DFT results

r2SCAN+U run on CsCoRuF6 (space group P-1) finished: nearest neighbours (Ru–F) = 1.97 Å, nearest neighbours (Co–F) = 1.99 Å, nearest neighbours (Cs–F) = 3.14 Å
r²SCAN run on BiAu5Ag4 (space group P4/mmm) finished: nearest neighbours (Ag–Au) = 2.85 Å, nearest neighbours (Au–Bi) = 3.14 Å
r²SCAN run on TaInCoSe3 (space group P21/m) finished: nearest neighbours (Co–Se) = 2.37 Å, nearest neighbours (Ta–Se) = 2.52 Å, nearest neighbours (In–Se) = 3.04 Å
r2SCAN+rVV10 run on BiAuNaK (space group P21/m) finished: nearest neighbours (Au–Bi) = 2.76 Å, nearest neighbours (Na–Bi) = 3.26 Å, nearest neighbours (K–Au) = 3.46 Å